Calculated properties

CoPtSn4 (P4/mmm), 119Sn Mössbauer spectrum by r²SCAN → δ(Sn) relative to CaSnO3 or SnO2 1.87 mm/s, Mössbauer quadrupole splitting of tin 0.56 mm/s, V_zz at the Sn nucleus -5.99 ×10²¹ V/m², Sn-site field-gradient asymmetry parameter 0.92
tetragonal TiCuGeAs (P4/nmm, tetragonal) by r²SCAN → resistivity–mean free path product along the worst axis 57.1 ×10⁻¹⁶ Ω m²
Ca3IrN3 (Cmcm) by r²SCAN → resistivity–mean free path product along the worst axis 167 ×10⁻¹⁶ Ω m²
tetragonal La2Cu3ZnGe4 (P-4m2, tetragonal) by r²SCAN → 3d-projected electron count per Zn site in the occupied bands 9.9, DOS-weighted average of E − E_F over occupied Zn 3d states -7.67 eV, 4s-projected electron count per Ge site in the occupied bands 1.5, DOS-weighted average of E − E_F over occupied Ge 4s states -8.68 eV, 4p-projected electron count per Ge site in the occupied bands 3.1, DOS-weighted average of E − E_F over occupied Ge 4p states -3.02 eV
tetragonal KNaSeO4 (I-4, tetragonal) by r²SCAN → 3p-projected electron count per K site in the occupied bands 6.0, occupied K 3p band center relative to the valence band maximum -10.92 eV, 4p-projected electron count per Se site in the occupied bands 1.4, occupied Se 4p band center relative to the valence band maximum -4.64 eV, 2p-projected electron count per O site in the occupied bands 5.0, occupied O 2p band center relative to the valence band maximum -1.53 eV
RhSbTe4 (P2/m) by r²SCAN+rVV10 → L* (CIELAB colour) 84, CIE 1976 a* coordinate -1, b* -1, chroma C* 1
trigonal NdSmGeI2 (P3m1, trigonal) by r²SCAN+rVV10 (remark: 4f levels left out) → E_above_hull 3 meV atom⁻¹, D_calc 5.94 g/cm^3, spin-orbit-corrected formation energy per atom -1.432 eV atom⁻¹
monoclinic Hg2PuF4 (C2/m, monoclinic) by r²SCAN → d_NN(Pu–F) 2.10 Å, shortest Hg–Hg bond length 3.17 Å
rhombohedral Mg4Pt3 (R-3m, rhombohedral) by r²SCAN → ε_1 at 633 nm -11, imaginary dielectric function ε_2(633 nm) 18
tetragonal V5CrGe2 (P-4m2, tetragonal) by r²SCAN → unscreened plasma frequency 2.46 eV, root-mean-square Fermi velocity 1.76 ×10⁵ m/s, ρ_0λ product 15.5 ×10⁻¹⁶ Ω m², minimum plasma frequency 2.22 eV, ω_p,max 2.57 eV, ρλ along the most favorable axis 14.3 ×10⁻¹⁶ Ω m²
orthorhombic ScRuIn (Cmcm, orthorhombic) by r²SCAN → 5p-projected electron count per In site in the occupied bands 2.3, DOS-weighted average of E − E_F over occupied In 5p states -3.21 eV
monoclinic K2ZrI4Cl2 (C2/m, monoclinic) by r²SCAN+rVV10 → electron density-of-states effective mass 3.4 mₑ, effective DOS N_c (T = 300 K) 1.6e+20 cm^-3, E_CB2 − E_CB1 0.31 eV, m_h* 0.96 mₑ, valence band DOS mass 1.5 mₑ, effective DOS N_v (T = 300 K) 4.4e+19 cm^-3
monoclinic ordered CaHf0.5Zr0.5O3 (P21/c, monoclinic) by r²SCAN → cohesive energy including spin-orbit coupling 6.91 eV atom⁻¹
Cd2V2O7 (P-1) by r²SCAN → elastic constant C24 0.3 GPa, elastic constant C25 -1.8 GPa, elastic constant C26 -4.0 GPa, elastic constant C34 -4.4 GPa, elastic constant C35 2.7 GPa, elastic constant C36 -9.8 GPa
monoclinic CaNi3Si2 (C2/m, monoclinic) by r²SCAN → volume-normalised absorption cross-section of a small spherical particle in water over 400–700 nm 27 μm²/μm³, volume-normalised absorption cross-section of a small spherical particle in water over 700–1350 nm 5.3 μm²/μm³
monoclinic FePd2Cu2 (C2/m, monoclinic) by r²SCAN → formation enthalpy -0.1 eV atom⁻¹
rhombohedral Rh2(SO4)3 (R-3, rhombohedral) by r²SCAN → bulk modulus K 74 GPa
orthorhombic HgBeTe2 (Pna21, orthorhombic) by r²SCAN+rVV10 shifted to the HSE06 gap → calculated optical absorption onset relative to E_g 0.14 eV, absorption threshold for vertical transitions at α = 10 μm⁻¹ 2.68 eV, coefficient of direct absorption for 589 nm light 1.5 per μm, ideal solar conversion efficiency of a 0.5 micron thick PV cell without phonon-assisted absorption 20.3 %
orthorhombic PdSbO4 (Pnc2, orthorhombic) by HSE → calculated bandgap energy 1.0 eV
monoclinic NaMg3(HPO4)2(PO4) (C2/c, monoclinic) by r²SCAN → E_above_hull 0.0 meV atom⁻¹, cohesive energy 5.15 eV atom⁻¹, D_calc 3.02 g/cm^3
cubic Fr2LiYBr6 (Fm-3m, cubic) by r²SCAN+rVV10 → mean Bader basin volume V_Bader of Fr 42.1 Å3, mean Bader basin volume V_Bader of Li 4.0 Å3, mean Bader basin volume V_Bader of Y 14.5 Å3, mean Bader basin volume V_Bader of Br 38.7 Å3
monoclinic Ti6Ni5Rh (C2/m, monoclinic) by r²SCAN → unscreened plasma frequency 2.84 eV, root-mean-square Fermi velocity 2.06 ×10⁵ m/s, ρ_0λ product 13.8 ×10⁻¹⁶ Ω m², minimum plasma frequency 2.16 eV, ω_p,max 3.56 eV, ρλ along the most favorable axis 9.20 ×10⁻¹⁶ Ω m²
monoclinic C8H20I4N2O2Pb (C2/c, monoclinic) by r²SCAN shifted to the HSE06 gap + spin-orbit coupling → zero-frequency electronic refractive index 2.08, ion-clamped dielectric constant 4.32, index of refraction n for 589 nm light 2.14, optical anisotropy Δn in the long-wavelength limit 0.189, birefringence Δn at 589 nm 0.109, absorption threshold for vertical transitions at α = 1 μm⁻¹ 1.56 eV
rhombohedral Y3Fe6Co2Ni (R-3m, rhombohedral) by r²SCAN → 3d-projected electron count per Ni site in the occupied bands 8.8, DOS-weighted average of E − E_F over occupied Ni 3d states -2.48 eV